{"formula": "PdAl intermetallic", "sg": "P2₁3", "case": "aluminum self-interstitial (Alᵢ), in an open site, not as a dumbbell, lowest such form found", "xc": "PBEsol + dilute-defect thermodynamics", "remark": "not checked against measurements", "effective (Arrhenius) formation energy at 300 °C (stoichiometric crystal) [eV]": 3.84, "effective (Arrhenius) formation energy at 300 °C (0.2 at.% excess Al) [eV]": 3.04, "effective (Arrhenius) formation energy at 300 °C (0.2 at.% excess Pd) [eV]": 4.63}